Computed values

## α-quartz silicon(IV) oxide, (C_O–S_O) defect complex, defect charge +1, C1 point symmetry
PBEsol at r²SCAN's lattice results
d(C–S) at the defect: 1.748 Å